Computed values

At the rev-vdW-DF2//r²SCAN+rVV10 level, the reaction O-Zr(NEtMe)3* + H2O + H2O → O-Zr(NEtMe)2(OH)* + HNEtMe + H2O (co-reactant's ligand exchange; following O-H* + Zr(NEtMe)4 → O-Zr(NEtMe)3* + HNEtMe; the grafted Zr is bonded to one O and one OH of the surface) on OH-terminated α-cristobalite SiO2(101) with 4.9 OH nm⁻² as single silanols (A_cell = 1.63 nm²) (remark: r2SCAN+rVV10 missed its lab check on barriers; a barrierless path may exist; other bonds change too) shows an activation barrier (from the adsorbed state) of 0.39 eV, a transition-state energy (relative to the separated reactants) of -0.91 eV, a reverse barrier (from the adsorbed products) of 1.13 eV and an overall barrier (largest rise from any state to a later one, desorption included) of 0.53 eV.